Simulation summary

formula  case  functional  remark  result
the reaction Ti(NH2)F3* → Ti(NH2)F2* + F* on N/Ti-terminated TiN(100)  -  rev-vdW-DF2  this method puts whole depositions too far uphill  reaction energy E_rxn, non-interacting separate adsorbates 1.29 eV
non-crystalline Al₂O₃ with 7.2 surface OH groups per square nanometer  reaction AsH3 → AsH2* + H* (with the H going to the surface's O), 1.11 nm² supercell  optB88-vdW//r2SCAN+rVV10  not checked against measurements; one patch of a glass that a learned potential made; the slab has a lower form  reaction energy from the separated reactants to the adsorbed products, with the surface annealed -0.05 eV
reaction Al(iPr-amd)(C2H5)2* → Al(iPr-amd)(C2H5)* + C2H5* on Al/Ni-terminated NiAl(110)  iPr-amd: N,N'-diisopropylacetamidinate  rev-vdW-DF2  this method puts whole depositions too far uphill  reaction energy E_rxn, non-interacting separate adsorbates -0.38 eV
dissociation step *Si(CH₃)₃(OH) → *Si(CH₃)₃ + *OH on the (0001) facet of Ru  -  RPBE//rev-vdW-DF2  not checked against measurements  reaction energy E_rxn, non-interacting separate adsorbates 0.64 eV